When gaseous GaCl(OH) (name: chloro(hydroxo)gallium) is calculated with ωB97M-V without VV10//ωB97X-D3(BJ), the μ_tot is 3.06 D. We ran r2SCAN on W (space group Im3̄m) (under [210] uniaxial tensile stress) and found that its transverse strain perpendicular to the loading direction and to [001] at 15% tensile strain is -4.9 %. When initially bare α-Al2O3(0001), after adsorbing 5.1 HCl per nm² (1.37 nm² cell) is calculated with r2SCAN+rVV10 (remark: from a provisional projection), the avg. ICOHP (Al–O back bonds, intact), before modification, surface Al binding 1 added Cl is -6.94 eV and the avg. ICOHP (Al–O back bonds, intact), after modification, surface Al bound to 1 added Cl is -5.67 eV. We ran rev-vdW-DF2 on CH3OH adsorbed on Ru(0001) precovered with 1.3 (EtCp) per nm² (1.59 nm² cell) (remark: this method missed its lab check on clean surfaces; the clean surface's cell may differ in width) and found that its E_ads − E_ads(clean surface), positive if weaker is 0.11 eV. When the transition state of the gas-phase reaction SiCl(CH3)3 + SiH3OH → Si(CH3)3(OSiH3) + HCl (singlet path; second reactant: a molecular model of a lone silanol, in its smallest model; surface modeled: silica) is calculated with ωB97X-D3(BJ), the imaginary frequency ν‡ (absolute value) is 158 cm^-1 and the Hirshfeld charge of the first reactant fragment is -0.16 e. We ran ωB97M-V//ωB97X-D3(BJ) on the gas-phase dissociative electron attachment e⁻ + PMe2Ph → PMe2 + Ph⁻ (remark: not checked against measurements) and found that its thermochemical threshold Eth(0 K) is 2.49 eV. When W on Hf's site next to interstitial O in monoclinic HfO2 (space group P21/c) (charge 0, atom: Hf with 8 O at 2.05 to 2.34 Å, 2.2 Å from the defect) is calculated with PBEsol ΔSCF on r2SCAN geometries (remark: such values missed their lab check, which had only other elements; the frozen core may make Hf's shifts 10 to 20% too large), the Hf 4f core-level shift (CLS) referenced to the ideal bulk crystal is 0.30 eV. We ran r2SCAN+rVV10 on tricarbonyl(trimethylenemethane)ruthenium adsorbed on a full inhibitor layer of 3-hexyne (bound by hexyne → C6H9* + ½ H2; 3.3 per nm²), less one molecule per cell, on bare molybdenum(110) (cell footprint 1.54 nm²) and found that its shortest carbon–molybdenum distance, from the molecule to the surface is 2.06 Å, its shortest oxygen–molybdenum distance, from the molecule to the surface is 1.99 Å, its Ru height of the precursor above the pristine layer's top heavy atom is -1.0 Å and its q_Bader of the adsorbed molecule is -2.14 e. When F at the coincidence interface of Rh(111) with β-Si3N4(0001) (one solute atom per 1.56 nm², matched at 25:3 surface cells, rotated by 30°, Si3N4 strained by 2% and 2%) is calculated with r2SCAN (remark: not checked against measurements; an idealized interface, with no sites tried inside the Si3N4; the host has moments that may be an artifact; may not be fully relaxed; includes a transfer of charge that parted faces wouldn't have), the free-surface segregation energy, solute on the Si₃N₄ fracture surface, referenced to a substitutional site in bulk rhodium (negative if bound) is -5.54 eV. When an O atom (of a hydroxyl; neighbours Zn at 1.91 Å (which has 4 O), Zn at 2.05 Å (5 O); H at 0.966 Å; 0.97 Å from the defect) at interstitial H (charge -1; as a hydroxyl; nearest metals Zn at 2.5 Å, Zn at 2.6 Å, Ga at 2.9 Å, In at 3.4 Å and Ga at 3.5 Å) in amorphous In-Ga-Zn-O (In:Ga:Zn = 1:1:2) is calculated with HSE06 on r2SCAN geometries (remark: such values missed their lab check; a learned potential made the glass; metals trap two of the electrons, and in HSE06 such forms are almost never as stable as charge +1; the sign means little, as η is near 1), the ¹⁷O quadrupole coupling constant (C_Q) is 7.26 MHz and the EFG tensor asymmetry is 0.94. We ran HISS on V_O with added Cl near the a-SiO₂/a-InGaZnO₄ interface (model 2) (0.4 Å deep in a-SiO₂, measured from interface 1) (remark: one site in one model; includes a wider rearrangement of the stack; not checked against measurements) and found that its binding energy with respect to atomic Cl (positive = exothermic binding), q = +1 → +1 is 4.53 eV, its detachment energy of chlorine as a free atom when the Fermi level lies at the valence band edge of amorphous InGaZnO₄ is 2.28 eV, its binding energy of Cl relative to a free Cl atom (positive if bound), Fermi level at midgap of amorphous InGaZnO₄ is 4.05 eV and its binding energy of Cl relative to a free Cl atom (positive if bound), Fermi level at the CBM of amorphous InGaZnO₄ is 2.94 eV. We ran optB88-vdW//rev-vdW-DF2 on an adlayer of atomic B on Ir(111) (1.03 nm² cell) and found that its ΔEf per adsorbate at 1.0 nm^-2 vs. BH₃(g) and H₂(g), mean is -1.31 eV, its ΔEf per adsorbate at 3.9 nm^-2 vs. BH₃(g) and H₂(g), mean is -1.20 eV, its ΔEf per adsorbate at 7.8 nm^-2 vs. BH₃(g) and H₂(g), mean is -1.11 eV, its ΔEf per adsorbate at 9.7 nm^-2 vs. BH₃(g) and H₂(g), mean is -1.09 eV, its ΔEf per adsorbate at 11.6 nm^-2 vs. BH₃(g) and H₂(g), mean is -1.11 eV and its ΔEf per adsorbate at 23.3 nm^-2 vs. BH₃(g) and H₂(g), mean is -0.99 eV. We ran r2SCAN-D4//ωB97X-D3(BJ) on the F-loss channel forming CF₂CFO⁻ in DEA to gaseous CF₃COF (parent molecule: trifluoroacetyl fluoride) (remark: not checked against measurements) and found that its thermochemical threshold Eth(0 K) is 2.83 eV. When the gas-phase ion-pair formation e⁻ + ZnMe(SiMe3) → ZnMe⁻ + SiMe3⁺ + e⁻ is calculated with PBE0-D3(BJ)//ωB97X-D3(BJ) (remark: not checked against measurements), the thermochemical threshold Eth(0 K) is 8.27 eV. When B2 TiRu is calculated with PBEsol + Boltzmann transport with electron-phonon scattering (remark: the same calculation in r2SCAN missed its lab check on Hall coefficients for a constant mean free path), the normal Hall coefficient at 295 K (low field, negative for n-type conduction) is 7.72 ×10⁻¹⁰ m³/C and the 295 K carrier Hall mobility (phonon scattering only) is 150 cm²/(V s). When solid W(C2H4)2(CO)4 (molecular crystal, space group Aea2, 2 formula units per primitive cell) is calculated with rev-vdW-DF2 (remark: this method missed its lab check on differences between like compounds; probably too high, as the crystal has no thermal expansion or disorder), the entropy of sublimation at 298 K and 1 bar is 197 J/(mol K). When an O atom (bonded to 2 In and 1 Ga; to 2 In and 2 Ga without the defect; 2.57 Å from the defect) at an O vacancy holding one H (charge +1; as H on metal; the missing O was bonded to 1 In and 2 Ga; nearest metals Ga at 1.8 Å, Ga at 1.8 Å, In at 2.2 Å, Zn at 3.4 Å and In at 3.4 Å) in low-density amorphous InGaZnO₄ (5.53 g/cm³) is calculated with r2SCAN (remark: not checked against measurements; a learned potential made the glass; without the cell's charged background, about 0.2 eV higher per unit of positive charge; with the core hole its sign may differ), the O 1s binding energy shift in the initial-state approximation, relative to the O mean in the pristine film is 0.38 eV and the initial-state O 1s core-level binding energy shift relative to the same atom in the defect-free structure is 0.05 eV. We ran r2SCAN+rVV10 on the ligand transfer F* + Hhfac → hfac* + HF, which hands hfac to a top Al atom (originally bonded to 5 F) on amorphous AlF₃ (simulation cell with a 1.39 nm² cross-section parallel to the surface) (remark: not checked against measurements; one site of one small amorphous model) and found that its binding energy of the reactant on the surface before reaction (negative if bound) is -1.80 eV, its energy of the adsorbed products relative to the separated reactants, before desorption is -0.19 eV and its reaction energy from the separated reactants to the separated products, in the surface's lowest form found is -0.40 eV. When Ni on Pb's site in tetragonal PbTiO3 (space group P4mm) (with the pure elements as reservoirs) is calculated with HSE06 (remark: a hybrid suits this metal reservoir poorly; not checked against measurements), the defect formation energy E^f for a mid-gap Fermi level is 0.20 eV, the most stable charge state with the Fermi level at midgap is 0.00 e, the E_f(q = +1, EF = E_VBM) is -0.23 eV, the E_f(q = 0, EF = E_VBM) is 0.20 eV, the E_f(q = -1, EF = E_VBM) is 2.51 eV and the E_f(q = -2, EF = E_VBM) is 5.53 eV. We ran RPBE//rev-vdW-DF2 on Nb₅N₆ (space group P6₃/mcm) (remark: not checked against measurements) and found that its Gibbs energy of formation, harmonic approximation, 200 °C, N₂ pressure 1 bar, from solid Nb is -0.662 eV atom⁻¹, its Gibbs energy of formation, harmonic approximation, 300 °C, N₂ pressure 1 bar, from solid Nb is -0.609 eV atom⁻¹ and its Gibbs energy of formation, harmonic approximation, 400 °C, N₂ pressure 1 bar, from solid Nb is -0.556 eV atom⁻¹. We ran r2SCAN with semicore states on a Ga atom (bonded to 5 O at 1.88 to 2.11 Å) in amorphous GaZnO_x (Ga/Zn = 5/1) (quenched sample no. 1, free of defects) (remark: such values missed their lab check; a learned potential made the glass) and found that its NQCC C_Q for Ga-71 is -11.9 MHz. When the (210) face of RuAl (space group Pm3̄m) (outer planes as cut: Ru/Al/Ru/Al at depths of 0.0/0.7/1.3/2.0 Å) is calculated with RPBE//rev-vdW-DF2 (remark: not checked against measurements), the E_vac − EF is 4.28 eV. We ran transition-state theory on r2SCAN+rVV10 (no better than guessing on published processes) on the initial uptake of bis(tert-butylimido)bis(dimethylamido)molybdenum after the inhibitor aniline (100 Pa; a full layer wherever it stays) on clean Mo(110) vs. amorphous SiO₂ with 4.1 OH/nm² (P_prec = 10 Pa) (remark: this method missed its lab check on sticking probabilities; first steps on ideal surfaces, not a film's selectivity; one patch of a glass that a learned potential made; the slab has a lower form; this approach missed its lab check on selectivity; uptake on Mo(110) is rough; uptake on SiO2 may be too high) and found that its log10[uptake rate on Mo(110) / uptake rate on SiO₂] at 150 °C is -17.4, its log10[uptake rate on Mo(110) / uptake rate on SiO₂] at 250 °C is -16.1 and its log10[uptake rate on Mo(110) / uptake rate on SiO₂] at 350 °C is -15.1. We ran HSE06 on r2SCAN geometries on an O atom (bonded to 2 In and 2 Zn; 2.94 Å from the defect) at an O vacancy (charge +2; the missing O was bonded to 3 In and 1 Zn; nearest metals Zn at 1.7 Å, In at 2.6 Å, In at 2.7 Å, In at 2.8 Å and Zn at 3.2 Å) in amorphous InZnO_x (In/Zn = 1/3) (remark: such values missed their lab check; a learned potential made the glass; includes a lasting rearrangement of the glass) and found that its ¹⁷O quadrupole coupling constant (C_Q) is -2.53 MHz. When K replacing Mo (K_Mo) in 2H-MoS₂ (space group P6₃/mmc) is calculated with r2SCAN+rVV10 (remark: this charge state isn't settled), the nearest-neighbour K–S distance, charge state -1 is 2.61 Å and the K dopant offset from the lattice site at q = -1 is 0.41 Å. When an In atom (neighbours O at 2.02, 2.04, 2.08 and 2.14 Å; nearest metal In at 3.33 Å; 2.19 Å from the defect) at an O vacancy (charge +2; the missing O was bonded to 4 In; nearest metals In at 2.1 Å, In at 2.2 Å, In at 2.9 Å, In at 3.0 Å and In at 3.9 Å) in amorphous In₂O₃ is calculated with r2SCAN ΔSCF (remark: not checked against measurements; a learned potential made the glass; without the cell's charged background, about 0.2 eV higher per unit of positive charge), the In 3d core-level shift (CLS) from the mean In binding energy in the pristine film is 0.36 eV. When an isolated pair of neutral Ba atoms (lowest electronic state found, head-on collision, by centre-of-mass energy) is calculated with scalar-relativistic CCSD(T) (remark: not checked against measurements; less sure, as one determinant describes the pair poorly), the classical turning point at 1 eV is 3.153 Å. We ran r2SCAN+rVV10 on 2,3-dimethyl-1,3-butadiene adsorbed on bare Cu(111) (adsorbed without dissociation, 1.14/nm²) and found that its E_def(surface) is 0.16 eV, its ΔE_def of the adsorbate is 1.15 eV, its adsorbate-surface interaction energy E_int at the adsorbed geometry is -2.40 eV and its non-local van der Waals contribution to the adsorption energy is -0.64 eV. We ran harmonic transition-state theory on r2SCAN+rVV10//rev-vdW-DF2 on the reaction Ta(N(CH3)2)(NH3)* → Ta(N(CH3)2)* + NH3* on N-terminated ε-TaN(10-11) (remark: the same calculation in rev-vdW-DF2 missed its lab check on barriers) and found that its 200 °C forward rate constant, log10(k/s⁻¹) is 4.2, its 300 °C forward rate constant, log10(k/s⁻¹) is 5.6, its 400 °C forward rate constant, log10(k/s⁻¹) is 6.7 and its log10 of the backward rate constant in site⁻¹ s⁻¹ at 300 °C and unit coverages is 2.6. When the band of the antisymmetric Si-N stretch of N bonded to Hf and two Si (one mode per cell) at the reacting site after the step N-HfCl3* + NH3 → N-HfCl2(NH2)* + HCl (earlier: HfCl4 binds at N-H and loses Cl as HCl) on (0001)-oriented β-Si₃N₄ with 6.0 NH₂ and 6.0 NH surface species per nm² (cell covering 1.5 square nanometres) is calculated with PBEsol (remark: not checked against measurements; the product may have lower forms; rough, from few k-points), the per-cell infrared absorption intensity summed over x and y in the surface plane is 590 km/mol. We ran r2SCAN on r2SCAN+rVV10 geometries on an F atom (bonded to Si of the surface; one of 2 alike) of reacted XeF2 (split into Xe (with no bond to the surface) and 2 × F (on Si)) on Si(110), with one H on each top Si atom (coverage 0.80 per nm²) (remark: other products may be lower) and found that its ground-state QTAIM charge of F is -0.86 e, its Bader charge on F in the core-hole state, including the charge of the hole is -0.06 e and its change in adsorbate Bader electron population from the ground state to the core-hole state (overestimates electron transfer) is 0.20. When the appearance of F⁺ from gaseous BHF under electron impact (co-products: BH + 2 e⁻) is calculated with CCSD(T)//ωB97X-D3(BJ) (remark: not checked against measurements), the thermochemical threshold Eth(0 K) is 23.53 eV.